Simulation summary

According to r2SCAN+rVV10, w-BeO with a 180° domain wall on (21-30) (at -4% biaxial strain transverse to the polar axis, IDB* domain wall, kink-to-kink distance 2½ cells, step carried by the kinks already present) has a Be mean bond length (domain interior) of 1.606 Å, an average bond length of Be at the domain wall of 1.598 Å and an avg. Be bond length, DW migration TS of 1.594 Å.
According to one-shot HSE06 on r2SCAN+rVV10 orbitals and geometries, a free-standing (101) slab of tetragonal (P42/nmc) Hf<sub>0.5</sub>Zr<sub>0.5</sub>O<sub>2</sub> with 6 cation layers (indexed on a 3.6 × 3.6 × 5.2 Å cell, Hf and Zr in alternate planes, bare, doped with 1 Si for Hf per 45 Å² cell, dopants in the second cation layer) (remark: not checked against measurements; the k-mesh can miss a band edge) has an ionisation energy I for the face near the dopant sites of 8.05 eV, an ionization energy at the surface far from the dopants of 7.89 eV, an E<sub>vac</sub> − E<sub>CBM</sub> at the surface near the dopants of 2.46 eV, an E<sub>vac</sub> − E<sub>CBM</sub> at the far surface of 2.30 eV and a theoretical band gap (counting any surface states) of 5.6 eV.
According to ωB97M-V/SMD//B3LYP-D4 with no outer waters, the aqueous equilibrium [RuF3(OH)(H2O)2] + HF ⇌ [RuF4(H2O)2] + H2O (remark: not checked against measurements, and ωB97M-V/SMD's mean absolute error on binding constants is 8.1 log units) has a log K<sub>eq</sub> at 25 °C of 1.2 and a standard-state reaction Gibbs free energy (25 °C) of -7.1 kJ mol⁻¹.
According to r2SCAN+rVV10, an Cu self-adatom on Cu(100) (remark: this method missed its lab check on metal adatoms) has an adatom adsorption energy E<sub>ads</sub> (gas-phase atom as zero, negative if bound) of -3.412 eV.
At the ωB97M-V//ωB97X-D3(BJ) level, the gas-phase dissociative electron attachment e⁻ + ZrMeCl → ZrCl + CH3⁻ (remark: not checked against measurements; a ground state's spin is unsure) shows a thermodynamic energy threshold E<sub>thr</sub> at 0 K of 3.07 eV.
At the rev-vdW-DF2 level, CH2C(C)CH2 adsorbed on Ru(10-11) shows a Bader charge on the adsorbate (net) of -0.77 e, a ΔWF on adsorption, 0.93 nm² per adsorbate of -0.53 eV and a highest harmonic wavenumber of the adsorbate of 3088 1/cm.
At the r2SCAN+rVV10 level, the etch step (*Ge)2(*SiH)SiF + HF(g) + H2O(g) → (*Ge)2SiF2 + *SiH2 + H2O(g) (HF breaking the Si-Si dimer bond, with H2O as the proton's relay; Ge in place of two of the site's Si neighbours) on mono-H-terminated Si(100)-(2×1) (one H bonded to each dimer atom) (1.18 nm² supercell) (remark: this method missed its lab check on barriers) shows an activation barrier relative to the adsorbed state of 1.02 eV, a transition-state energy relative to the separated reactants of 0.19 eV and a barrier for the reverse step, starting from the adsorbed products of 2.02 eV.
At the scalar-relativistic r2SCAN level, an isolated system of one neutral chlorine atom and one neutral hafnium atom (lowest state found, referenced to the free atoms) (remark: not checked against measurements; lacks spin-orbit coupling, which matters here) shows an interaction energy at a separation of 1.6 Å of 5.778 eV, an interaction energy at a separation of 1.8 Å of -1.228 eV and an interaction energy at a separation of 2 Å of -4.146 eV.
At the transition-state theory on ωB97M(2)//PBE0-D3(BJ) with Lindemann falloff level, the gas-phase reaction SiFI3 → SiFI + I2 (remark: the same calculation in ωB97M-V missed its lab check on main-group rates) shows a log10 of the pressure-dependent rate constant in s⁻¹ at 300 °C and 100 Pa of N<sub>2</sub> of -15.9.
At the harmonic transition-state theory on r2SCAN+rVV10//rev-vdW-DF2 level, the reaction MoOF4* → MoF4* + O* on Mo(110) (remark: the same calculation in rev-vdW-DF2 missed its lab check on barriers; the barrier may be too low, as DFT didn't follow the whole path; it probably has a faster way to split) shows a log10 of the forward rate coefficient in s⁻¹ at 200 °C of 11.4, a log10 of the forward rate coefficient in s⁻¹ at 300 °C of 11.6, a log10 of the forward rate coefficient in s⁻¹ at 400 °C of 11.8, a log10 of the backward rate constant in site⁻¹ s⁻¹ at 300 °C and unit coverages of 2.7 and a log10 of the reactive sticking probability at 300 °C of 0.0.
According to HSE06 ΔSCF on r2SCAN+rVV10 geometries, a surface C atom (bonded to 3 H, and to C of the adsorbate; 0.3 Å below the adsorbate-free surface's top heavy atom) beside reacted acetic acid (turned into C3H7O2 (with CH3 from the slab, on Si)) on amorphous SiO2 with 2.1 OSiMe3 and 2.1 OH per nm² (surface coverage 0.69 nm⁻²) (remark: its lab check passed, but had no case like this; one small patch, and a learned potential made the glass; the surface is metastable, as it has a lower form; other products may be lower) has a C 1s core-level binding energy (CLBE, from the surface's pre-adsorption vacuum level, aligned to one measured peak) of 289.56 eV.
According to r2SCAN+rVV10, the reaction Si-O + H2O → Si-OH + H-O of one molecule with one Si-O bond in non-crystalline Si<sub>4</sub>O<sub>5</sub>N<sub>2</sub> (at one 1.61 Å bond picked as typical, with the attacked Si bonded to 3 O and 1 N, and the leaving O to 2 Si at an angle of 149° to the bond, before the molecule comes) (remark: a learned potential made the glass) has a Bader atomic charge Q of the attacked silicon centre of 3.23 e and an AIM charge on the departing oxygen atom of -1.64 e.
According to ωB97X-D3(BJ), the entrance-channel complex for gas-phase formation of Cu(SiCl<sub>3</sub>) from CuCl and SiCl<sub>2</sub> by insertion (spin multiplicity 1) has an entropy relative to the separated reactants at 298 K and 1 bar of -146.6 J/(mol K) and a sum of Hirshfeld atomic charges Σq over the fragment from reactant 1 of -0.17 e.
According to r2SCAN-D4//ωB97X-D3(BJ), the CO⁺ + Cu(CO) + 2e⁻ fragmentation channel of gas-phase Cu(CO)<sub>2</sub> under electron impact (remark: not checked against measurements) has a thermodynamic energy threshold E<sub>thr</sub> at 0 K of 15.43 eV.
According to r2SCAN+rVV10, zb-AlN:Zn,Zr with Zn on 8.33% and Zr on 8.33% of cation sites (fully relaxed, single Al<sub>40</sub>Zn<sub>4</sub>Zr<sub>4</sub>N<sub>48</sub> SQS) has a volume per cation of 21.79 Å³.
At the r2SCAN+rVV10 level, orthorhombic Pbcn (non-polar) Hf<sub>0.5</sub>Zr<sub>0.5</sub>O<sub>2</sub> doped with W at a 12.5% cation-site fraction, charge balanced by cation vacancies at a 6.25% cation-site fraction (fully relaxed, single Zr<sub>14</sub>Hf<sub>12</sub>W<sub>4</sub>O<sub>64</sub> SQS) shows an effective coordination number of W of 5.4, an average bond length of W of 1.892 Å, an effective coordination number of Hf of 6.0, an average bond length of Hf of 2.095 Å, an effective coordination number of Zr of 6.1 and an average bond length of Zr of 2.125 Å.
At the r2SCAN-D4//ωB97X-D3(BJ) level, the gas-phase dissociation HfCl2(OEt) → HfCl(OEt) + Cl (remark: not checked against measurements; the spin-orbit correction may lower a closed shell slightly too much) shows an energy required to break the bond at T = 0 K of 5.43 eV.
At the r2SCAN ΔSCF on r2SCAN+rVV10 geometries level, a surface O atom (bonded to Zn and Ga, and to C of the adsorbate; 0.5 Å below the adsorbate-free surface's top heavy atom) beside intact adsorbed CO2 on amorphous InGaZnO4 with 6.9 OH per nm² (coverage 0.86 per nm²) (remark: its lab check passed, but had no case like this; one small patch, and a learned potential made the glass; the surface is metastable, as it has a lower form; at best metastable, as a reacted form is lower; a bond of the surface opens) shows an O 1s core-level binding energy (CLBE, from the surface's pre-adsorption vacuum level, aligned to one measured peak) of 536.78 eV, an oxygen 1s core-electron binding energy shift (ΔCEBE) from the same level in the substrate of 2.24 eV, an initial-state term of ΔE<sub>B</sub>(O 1s) relative to the substrate line of 1.13 eV and an O 1s XPS shift due to final-state effects, measured from the substrate's own peak of 1.11 eV.
At the r2SCAN-D4//ωB97X-D3(BJ) level, the gas-phase dissociative ionization e⁻ + SnMe2(tBu) → SnMe(tBu)⁺ + CH3 + 2 e⁻ (remark: not checked against measurements) shows a thermodynamic energy threshold E<sub>thr</sub> at 0 K of 8.62 eV.
According to r2SCAN-D4//ωB97X-D3(BJ), the electron-induced heterolytic cleavage TiI3 → TiI2⁺ + I⁻ in the gas phase (remark: not checked against measurements) has a thermodynamic energy threshold E<sub>thr</sub> at 0 K of 7.74 eV.
According to harmonic transition-state theory on optB88-vdW//rev-vdW-DF2, the reaction Al(CH3)3* → Al(CH3)2* + CH3* on Al/Sc-terminated Al3Sc(111) precovered with 8.6 Cl per nm² (supercell area of 1.16 nm²) (remark: the same calculation in rev-vdW-DF2 missed its lab check on clean surfaces' barriers; may be too fast, as any rise to the separated fragments isn't counted) has a log10 of the forward rate coefficient in s⁻¹ at 200 °C of -2.2, a log10 of the forward rate coefficient in s⁻¹ at 300 °C of 0.0, a log10 of the forward rate coefficient in s⁻¹ at 400 °C of 1.6 and a log₁₀ of the reaction probability per gas-surface collision at 300 °C, without blocking by the layer of -11.6.
At the scalar-relativistic Hartree-Fock level, an isolated system of one neutral gallium atom and one neutral mercury atom (lowest state found, referenced to the free atoms) (remark: not checked against measurements) shows an interaction energy at a separation of 1.4 Å of 35.99 eV, an interaction energy at a separation of 1.5 Å of 23.85 eV, an interaction energy at a separation of 1.6 Å of 15.91 eV, an interaction energy at a separation of 1.8 Å of 7.202 eV, an interaction energy at a separation of 2 Å of 3.351 eV and an interaction energy at a separation of 2.2 Å of 1.604 eV.
At the HSE level, an interfacial Si vacancy (V_Si) at SiO<sub>2</sub>/Si(001), model 3 (site with 4 bonded Si neighbours, 8.8 Å into Si from interface 2) (remark: one site in one model; the defect moves or rebonds away from this site; this method missed its lab check) shows a 29Si isotropic hyperfine interaction at the main spin-bearing atom, charge state -1 of -280.2 MHz.
At the transition-state theory on HSE06-D3(BJ)//r2SCAN+rVV10 level, the reaction MeSH → SMe* + H* (by S-H scission; MeSH = methanethiol) on amorphous Al<sub>2</sub>O<sub>3</sub> surface with an OH density of 7.2 nm⁻² (supercell area 1.11 nm², p<sub>gas</sub> = 10 Pa) (remark: r2SCAN+rVV10 missed its lab check on sticking probabilities; one patch of a glass that a learned potential made; the product can fall back, so it assumes a further step that takes 1 s; the slab has a lower form; with estimated vibrations) shows a log10 of the net rate per site in s⁻¹ at 150 °C, ignoring competing reactions of -8.3, a log10 of the net rate per site in s⁻¹ at 250 °C, ignoring competing reactions of -9.0, a log10 of the net rate per site in s⁻¹ at 350 °C, ignoring competing reactions of -9.5 and a log10 of the net rate per site in s⁻¹ at 450 °C, ignoring competing reactions of -9.9.
At the r2SCAN+rVV10 level, a vacuum-separated HfO<sub>2</sub> (101) slab containing 12 cation planes and constructed from the non-centrosymmetric orthorhombic structure (space group Pca2_1) (polar c axis, bare surfaces) (remark: not checked against measurements) shows a parent-crystal ΔE vs. bulk monoclinic (P21/c) of 44.8 meV per cation.
According to LAK on r2SCAN geometries, an In atom (neighbours O at 2.14, 2.15, 2.16, 2.18, 2.18 and 2.23 Å; nearest metal Ga at 3.04 Å; 4.71 Å from the defect) at an O vacancy (charge +1; the missing O was bonded to 2 In and 1 Ga; nearest metals Ga at 1.7 Å, In at 1.9 Å, In at 2.7 Å, Ga at 3.1 Å and Ga at 3.3 Å) in amorphous In-Ga-O with In:Ga = 1:1 (remark: not checked against measurements; a learned potential made the glass; the isotropic part lacks core polarization; this form is never the stable one in HSE06) has an isotropic ¹¹⁵In HFCC of 50.6 MHz, a principal ¹¹⁵In hyperfine coupling constant of least magnitude of 47.5 MHz, a principal ¹¹⁵In hyperfine coupling constant of intermediate magnitude of 47.6 MHz and a ¹¹⁵In hyperfine coupling tensor principal component (largest in magnitude) of 56.6 MHz.
According to r²SCAN, Al on Y's site in cubic Y2O3 (Ia-3) (on the 8a site with 6 O neighbours at a mean 2.28 Å) (remark: may be far off, from a poor partition) has a QTAIM charge of the Al atom with the defect in the +3 charge state of 2.56 e and a QTAIM charge of the Al atom with the defect in the 0 charge state of 2.58 e.
According to B3LYP-D4/C-PCM, the first transition state for Si–O bond cleavage in Si(OH)<sub>3</sub>-OSiH<sub>3</sub> (SiO<sub>2</sub> cluster model) by HF in water (no further explicit waters, etchant at 1 mol/L, associative path; at this point: Si-F forms and H transfer) has a Si–O distance to the leaving group of 1.624 Å, an unsigned wavenumber of the imaginary mode of 320 1/cm, a silicon–fluorine separation along the forming bond of 2.247 Å and a forming bond–leaving group bond angle of 167 degrees.
At the ωB97X-D3(BJ) level, the initial complex formed between SnCl<sub>4</sub> and N<sub>2</sub>H<sub>4</sub> in the gas phase before protolytic cleavage to Sn(NH<sub>2</sub>NH)Cl<sub>3</sub> and HCl (spin multiplicity 1) shows an interatomic distance R(Sn-Cl) for the bond cleaved during the reaction of 2.33 Å, a Mayer bond order (MBO) of the Sn–Cl bond cleaved during the reaction of 0.93, an interatomic distance R(H-N) for the bond cleaved during the reaction of 1.02 Å, a Mayer bond order (MBO) of the H–N bond cleaved during the reaction of 0.98, a Sn–N distance (bond formed in the reaction) of 2.30 Å and a Mayer bond order of the Sn–N bond formed in the reaction of 0.55.
According to HSE, Sr<sub>Al</sub> in wurtzite AlN (P6<sub>3</sub>mc, No. 186) (remark: a lower state may be missing; not checked against measurements) has a zero-phonon energy for electron capture at a centre of charge 0 of 4.30 eV, a lattice reorganization energy λ (e⁻ capture, initial q = 0) of 0.82 eV, a mean phonon energy ħω for electron capture at q = 0 of 74 meV, a lower bound on the electron–phonon coupling strength (Huang–Rhys S) for electron capture at defect charge 0 of 11.0, a classical barrier for nonradiative electron capture in the 0 charge state of 3.69 eV and a free-to-bound emission peak (radiative electron capture, initial q = 0) of 3.48 eV.
At the r2SCAN+rVV10 level, pseudomorphic Au/Nb(110) (2 atomic layers thick) shows a work function Φ of 4.94 eV, a minimum first-layer–substrate Nb distance of 2.81 Å, a QTAIM (Bader) charge per atom of the first layer of -0.39 e, an absolute Hirshfeld spin moment per atom of the top layer of 0.00 μB and a d-band center of the top layer relative to the Fermi level of -3.64 eV.
At the r2SCAN+rVV10 level, the 8-formula-unit anatase TiO<sub>2</sub> cell containing 1 Nd_Ti and 1 F_O (lowest-energy configuration in the search, zero-stress geometry, symmetry Cm) (remark: not checked against measurements; its symmetry isn't settled) shows an effective coordination number of Nd of 5.7, a largest deviation of Nd from its ideal lattice site of 0.10 Å, a largest deviation of O from its ideal lattice site of 0.60 Å and a largest deviation of F from its ideal lattice site of 0.81 Å.